PET-OMAD-S+D3(BJ) (machine-learned potential) gives α-cristobalite SiO2 [No. 92] a ΔE relative to P213 of -6.94 meV atom⁻¹.
WC predicts that FeSi [No. 216] (remark: doubtful: it includes the strain energy of another functional's geometry) has a ΔE relative to P213 of 1331 meV atom⁻¹.
DFT (PBE) predicts that RuSi [No. 194] (wurtzite input cell) has a ΔE relative to P213 of 603.6 meV atom⁻¹.
TPSS predicts that CoSi [F-43m] (remark: doubtful: it includes the strain energy of another functional's geometry) has a ΔE relative to P213 of 1143 meV atom⁻¹.